With PBE, we obtain for Sb2GaP3 (P-6m2) a lattice constant a of 4.557 Å, a lattice constant c of 8.579 Å, a density of 4.372 g/cm³ and a mean distance to the nearest neighbour of 2.613 Å.

Calculations on a 2D slab of tin monoxide (SnO) with PBEsol yield a lattice constant a of 3.769 Å, a mean distance to the nearest neighbour of 2.221 Å and a height between the outermost atoms of 2.351 Å.

Experiment gives SiO2 (P63/mmc) a = 5.046, c = 8.256 Å (tridymite) and a density of 2.2 g/cm³ (high tridymite, high-temperature form). With PBE, we obtain for beta-tridymite silica a lattice constant a of 5.276 Å, a lattice constant c of 8.612 Å, a density of 1.922 g/cm³ and a mean distance to the nearest neighbour of 1.615 Å.

Calculations on C5Ta3W2 (No. 12) with PBEsol yield a lattice constant a of 10.34 Å, a lattice constant b of 3.109 Å, a lattice constant c of 7.619 Å, a density of 15.10 g/cm³, a mean distance to the nearest neighbour of 2.177 Å and a β of the conventional cell of 119.4 °.